Simulation summary

DFT (LDA) predicts that BiSbS2I2 (space group Pmn2_1) (+1.5% strain along [100], no Poisson relaxation) has an energy relative to the unstrained cell of 1.373 meV/atom and a uniaxial stress, positive in tension of 1.021 GPa. CHGNet 0.3.0 (machine-learned potential) gives ordered Hf0.4Ti0.6N (space group R-3m) (+2% (0001) biaxial strain) an energy relative to the unstrained cell of 6.094 meV/atom and a mean in-plane stress, positive in tension of 4.629 GPa.